wurtzite GaN (P63mc), interstitial C
functional: DD-RSH-CAM
remark: a lower state may be missing; this method missed its lab check
(0/-1) acceptor level above the valence band: 3.47 eV
(0/-1) acceptor level below the conduction band: 0.17 eV